Calculated properties

When a β-Ba2TiO4 (10-1)/cubic lead sulfide (110) junction is calculated with r2SCAN+rVV10 with HSE06 band edges, the VBO (film − the substrate) is -2.37 eV and the CBO (film − the substrate) is 2.96 eV. When a β-W (111)/rhombohedral Ba2NF (0001) junction is calculated with r2SCAN+rVV10 (remark: this method failed a lab check: work of separation), the work of separation is 1.48 J m-2. When In3ZrMg2 (Cmmm, no. 65) is calculated with r²SCAN, the calculated bandgap energy is 0.00 eV. We ran r2SCAN+rVV10 on potassium (110) deposited on Al-terminated vanadium aluminum carbide (0001) and found that its work of separation is 0.850 J m-2, its work of adhesion (limited to the metal's work of cohesion) is 0.265 J m-2, its contact angle (CA) is 0 degrees and its interface distance d_int is 3.15 Å. We ran r2SCAN+rVV10 with HSE06 band edges on a titanium dioxide (110) (P42/mnm)/tetragonal silver indium sulfide (101) junction and found that its VBO (film − the substrate) is -2.29 eV and its CBO (film − the substrate) is -0.367 eV. We ran r2SCAN+rVV10 on a monoclinic lanthanum tantalate (100)/tetragonal Si3Ge (112) [diamond structure (110)] junction and found that its work of separation is 1.31 J m-2, its shortest nearest-neighbor distance across the interface is 1.75 Å and its interfacial dipole shift is -2.89 eV. We ran r2SCAN+rVV10 with HSE06 band edges on monolayer tin monosulfide stacked on monolayer SnSb2Te4 and found that its CBO (top layer − the bottom layer) is 1.41 eV. When antimony (0001) deposited on Al-terminated lithium aluminate (101) is calculated with r2SCAN+rVV10, the interface distance d_int is 2.06 Å. We ran HSE06 with r2SCAN's spin-orbit shift on monolayer CaFI stacked on monolayer SiH and found that its calculated energy gap of the bottom layer is 2.91 eV and its calculated energy gap of the top layer is 5.25 eV. When copper (111) deposited on magnesium orthosilicate (100) is calculated with r2SCAN+rVV10 (remark: this method failed a lab check: a work of adhesion's change between two substrates), the work of separation is 0.840 J m-2, the work of adhesion (limited to the metal's work of cohesion) is 0.843 J m-2 and the contact angle (CA) is 123 degrees. When a face-centered cubic silver (111)/cubic copper(I) chloride (110) junction is calculated with r2SCAN+rVV10, the shortest nearest-neighbor distance across the interface is 2.59 Å and the interfacial dipole shift is -0.532 eV. When P4mm BaTiO3(100) on I-42d ZnGeAs2(100), fit 2 is calculated with r2SCAN+rVV10, the shortest nearest-neighbor distance across the interface is 1.77 Å. We ran r2SCAN+rVV10 with HSE06 band edges on a cubic strontium titanate (100)/orthorhombic PbBi2S4 (001) junction and found that its VBO (film − the substrate) is -1.27 eV and its CBO (film − the substrate) is 0.782 eV. When a rhombohedral lanthanum aluminate (0001)/rhombohedral NaRhO2 (0001) junction is calculated with r2SCAN+rVV10, the work of separation is 1.41 J m-2, the shortest nearest-neighbor distance across the interface is 2.27 Å and the interfacial dipole shift is 1.96 eV. We ran r2SCAN+rVV10 on a tetragonal InPS4 (100)/cubic barium stannate (100) junction and found that its work of separation is 0.272 J m-2, its shortest nearest-neighbor distance across the interface is 2.79 Å and its interfacial dipole shift is -0.518 eV. When a fcc copper (111)/trigonal BaMg2As2 (10-11) junction is calculated with r2SCAN+rVV10 (remark: this method failed a lab check: work of separation), the work of separation is 1.16 J m-2.